Computed values

We ran r²SCAN with half a core hole on an O atom (neighbours Zn at 1.94 Å (which has 4 O), Zn at 2.03 Å (3 O), In at 2.11 Å (5 O), Zn at 2.22 Å (5 O); 3.25 Å from the defect) at an O vacancy (charge 0; the missing O was bonded to 3 In and 2 Zn; nearest metals Zn at 1.6 Å, In at 1.9 Å, In at 2.4 Å, Zn at 2.4 Å and In at 2.7 Å) in amorphous ternary oxide containing indium and zinc in a mole ratio of 1 to 2 (1 eV line broadening, absolute energy scale set by the measured peak of ZnO) (remark: not checked against measurements; a learned potential made the glass; includes a lasting rearrangement of the glass) and found that its O K-edge absorption intensity at the top of peak 1 of 3 (as a cross section) is 1.05 Mb, its O K-edge XANES peak height (absolute cross section, 2nd of 3 peaks) is 0.77 Mb and its photoabsorption cross-section σ at the 3rd of 3 O K-edge peaks is 0.69 Mb.
We ran RPBE//r²SCAN+rVV10 on the etch step (*Si)SiF3 + Cl(g) → *Si• + SiClF3(g) (Cl• breaking the last Si-Si back bond; once the site has reacted with 2 F2) on Si(100)-(2×1) slab fully F-capped at the dimers, one F per dimer atom (surface unit cell of 1.18 nm²) (remark: r2SCAN+rVV10 missed its lab check on barriers; a barrierless path may exist; its electronic state is in doubt; semilocal DFT tends to lower or remove radicals' barriers) and found that its Ea,rev (from the adsorbed products) is 3.04 eV and its highest overall barrier between any state and a later state, with the desorption step counted is 0.17 eV.
When a substitutional Se on the site of a threefold N with two Si and one Ga neighbours, near the Si3N4/polar Al0.25Ga0.75N interface (1.4 Å inside a-Si3N4, from interface 1, the metal face (0001) of Al0.25Ga0.75N against Si3N4) is calculated with HSE06 (remark: one site in one model), the total spin magnetic moment (q = +1) is 1 Bohr magnetons, the d(Se–Si), shortest bond of the Se atom, q = +1 is 2.264 Å, the IAO partial charge on Se (charge state +1) is -0.08 e and the largest atomic Hirshfeld spin population, on N, charge state +1 is 0.62 Bohr magnetons.
When the third transition state in the aqueous oxidation of the Ge-Si bond of GeH(SiH3)(OH)-SiH3 (a cluster model of SiGe) by H2O2 with F⁻ (3 further explicit waters, etchant at 1 mol/L, its parts already together, multistep oxidation; at this point: Ge-O forms, Ge-Si breaks, O-O breaks and 2 H transfers) is calculated with ωB97M-V/SMD//B3LYP-D4, the Ge–Si(leaving group) Wiberg bond index is 0.41, the q_IAO(central Ge) is 0.26 e, the partial charge on the leaving silicon from intrinsic atomic orbital analysis is 0.83 e and the Wiberg bond order (WBO) of the forming germanium–oxygen bond is 0.15.
We ran harmonic transition-state theory on r²SCAN+rVV10//rev-vdW-DF2 on the reaction SiCH3* + H* → CH4* + Si* on Sc/Si-terminated ScSi(010) (axes c < a < b) (remark: the same calculation in rev-vdW-DF2 missed its lab check on barriers; only an estimate, as no saddle converged) and found that its log10 of the forward reaction rate per site in s⁻¹ at unit coverages and 200 °C is 1.9, its log10 of the forward reaction rate per site in s⁻¹ at unit coverages and 300 °C is 3.9, its log10 of the forward reaction rate per site in s⁻¹ at unit coverages and 400 °C is 5.4 and its base-10 logarithm of the per-site reverse rate constant in s⁻¹ at 300 °C and unit coverages is -0.5.
When a freestanding 1.18-nm-thick (100)-oriented thin film of AlMo3 in Pm-3n (9 atomic planes, top and bottom surfaces both Al/Mo-terminated, 300 K, in-plane transport along the more conductive <100> direction) is calculated with r²SCAN (remark: not checked against measurements), the ballistic conductance divided by width (Gb/W) is 12.4 G₀/nm, the conductance per unit cross-section in the ballistic limit is 0.815 ×10¹⁵ S/m², the ratio of ballistic conductance per cross-sectional area to that of the bulk is 1.42 and the conductivity normalised by its bulk value at the same constant τ is 1.34.
When the band of the Si-O stretch of OH bonded to Si (mixed with the motion of the slab's own bonds; the lower in wavenumber of 2 such; 3 modes per cell) at the reacting site after the step O-SiMe3* + MoO2Cl2 → O-MoO2Cl* + SiMe3Cl (earlier: SiMe3(NMe2) binds at O-H and loses NMe2 as HNMe2) on hydroxylated (101) face of α-cristobalite SiO2 with 4.9 OH nm⁻² present as single silanols (1.6 nm² supercell) is calculated with r²SCAN+rVV10 (remark: such values missed their lab check in r2SCAN+rVV10; the product may have lower forms), the intensity-weighted average harmonic wavenumber is 925 1/cm and the harmonic wavenumber after deuteration (H → D) is 918 1/cm.
When a surface Pt atom (bonded to 9 Pt, and to F of the adsorbate; 0.1 Å above the adsorbate-free surface's top heavy atom) beside the adsorbed product of the step WF6 → WF5* + F* on clean Pt(111) (surface coverage 0.94 nm⁻²) is calculated with PBEsol ΔSCF on r²SCAN+rVV10 geometries (remark: its lab check passed, but had no case like this; the program warned about the relaxation's electronic state; the product may have lower forms), the Pt 4f7/2 core-level binding energy (CLBE, Fermi-level reference, aligned to one measured peak) is 71.44 eV and the XPS chemical shift of Pt 4f7/2 from the substrate component is 0.38 eV.
When Ir on N's site in TaN in P-6m2 is calculated with r²SCAN (remark: not checked against measurements), the solution energy of Ir relative to bulk Ir and N2 is 10.45 eV.
We ran r²SCAN+rVV10//rev-vdW-DF2 on the reaction Ru(PhEt)(chd)* → Ru(chd)* + PhEt* on Ru(0001) precovered with 3.8 NH per nm² (1.59 nm² cell, PhEt: ethylbenzene, chd: 1,3-cyclohexadiene) (remark: the same calculation in rev-vdW-DF2 missed its lab check on clean surfaces' barriers; any barrier to entering the layer is left out) and found that its energy of the activated complex relative to the reactant in the gas phase is -0.52 eV.
When a vertical stack of monolayer PtSe2 (top) and polar monolayer CuBiP2S6 (bottom) (√3×√3 PtSe2 on the Cu-free side of the 1×1 polar layer, rotated 30°, polar layer strained to match and polarized away from the interface) is calculated with optB86b-vdW (remark: not checked against measurements; sensitive to the choice of valence shells), the interlayer adhesion energy is 19.93 meV Å⁻² and the vdW gap d_vdW (atomic plane to atomic plane) is 3.050 Å.
When a substitutional Rh dopant (Rh(Fe)) in bcc Fe in Im-3m is calculated with RPBE (remark: this method missed its lab check), the relaxation volume ΔV_rel is 6.6 Å³, the slope of the defect formation energy versus biaxial strain in the (110) plane (tensile positive) is -81 meV/% and the formation energy change per unit tensile strain under [100] uniaxial stress is -22 meV/%.